Within PBEsol (partly with r2SCAN force constants) + T-matrix, a substitutional Cr impurity at the C site (Cr(C)) in 4H-SiC (off-site Cr_C(k) center in the 4H lattice, similar to a vacancy-interstitial complex, q = +1, spin state 2S = 3) (remark: not checked against measurements; the defect's scattering is probably a little low; a charged defect's resonance can depend on the cell's size; leaves out scattering by the defect's spin or reorientation; from a small supercell, whose images affect the defect strongly) is found to have a minimum resonant phonon-scattering frequency, sharp or broad, from the phase shifts δ(ω) of 3.7 THz.